DFT results

DFT-r2SCAN predicts that a neutral Cu-on-Hf antisite (Cu_{Hf}) in Zn3Cu2PtHf3 (P31m) (periodic cell with 27 atoms) has an average outward displacement of the defect's nearest neighbors of -0.042 angstrom and a largest host-atom relaxation distance of 0.162 angstrom. PBEsol+DMFT gives a neutral Mn-site vacancy (v_{Mn}) (site 1 of 3) in CoMn3V2Si2 (R3m) (periodic cell with 32 atoms) a largest lasting magnetic moment of any d shell in the paramagnetic regime of 0.271 μ_B and a largest instantaneous d-shell moment m_inst of 1.867 μ_B. DFT-PBEsol predicts that Sc substituting for Zr (Sc_{Zr}) (site 1 of 2) in ordered Hf0.2Zr0.8Co (P4/mmm) (substitution level 1/16) (remark: doubtful: the average over energy may be far from the value at the Fermi level itself, and can even change the other way) has a spin polarisation near the Fermi level of -1.12 %. DFT-HSE06 gives the (1 0 0) surface plane of Ir8Mg (I4/mmm) (8.2-Å-thick slab) a calculated energy band gap of 0.00 eV. BEEF-vdW predicts that the (0 1 0) surface plane of MoNb11 (Cmmm) (20.8-Å-thick slab) has a work function of 4.69 eV. DD-RSH-CAM gives CaMg5As4 (P-3m1) a calculated widest band gap in the vicinity of the Fermi level of 1.628 eV and a calculated HOMO-LUMO gap of 1.628 eV. MACE-MPA-0 (machine-learned potential) gives double perovskite NbAlCa2O6 a formation energy of -3.12 eV per atom. DFT-PBEsol gives LaMnTiGe2 (I-4m2) a magnetic moment of 0.31 Bohr magnetons per atom. DFT-r2SCAN gives Ni substituting for Mn in Hf2Mn3Fe (R-3m) (1 in 12) (remark: doubtful) a ΔE_sub of -1.44 eV. DFT-HSE06 predicts that the (100) surface of Y2MnAsO8 (I-4m2) (7.1 Å film) has an ionisation energy of 7.71 eV. DFT-HSE06 gives a neutral Cr-site vacancy (V_{Cr}) in CrCaNaH6 (F-43m) (periodic cell with 36 atoms) (remark: doubtful: the moment doesn't fit the electron count, so bands are partly filled on this k-mesh) a calculated widest band gap in the vicinity of the Fermi level of 2.864 eV, a calculated HOMO-LUMO gap of 0.000 eV, a net spin magnetisation per cell of 8.25 μ_B and a maximum site-projected spin moment of 2.219 μ_B. DFT-PBEsol predicts that TaSc2C2 (C2/c) has an average DOS within approximately ±0.4 eV of the Fermi level of 0.438 states/eV per atom, a G_H of 112.6 GPa, a Young's modulus E in the Hill approximation of 270.3 GPa, a Poisson's ratio (Voigt–Reuss–Hill average) of 0.201, an isotropic aggregate V_P of 6.600 km s⁻¹ and a transverse sound velocity v_t of the polycrystalline aggregate of 4.039 km s⁻¹. DFT-PBEsol predicts that neutral H in an interstitial position (H_{i}) in beta-Hg (32-atom supercell, elemental reference states) has an E_form of 0.72 eV. DFT-r2SCAN predicts that a neutral Mg-site vacancy (V_{Mg}) in Co2RuMgC (P4/mmm) (30-atom supercell, elemental reference states) (remark: doubtful: it includes the strain energy of another functional's geometry) has an E_form of 2.77 eV. PET-OMAD-S (machine-learned potential) gives Zr4TiIn3 (I4/mmm) (remark: without LO-TO splitting) a highest Γ-point phonon frequency of 214 cm-1. OFR2 gives a neutral B-on-Al antisite in Nb4AlB (P4/mcc) (24-atom cell, from the pure elements) (remark: doubtful: it includes the strain energy of another functional's geometry) an E_form of 0.52 eV.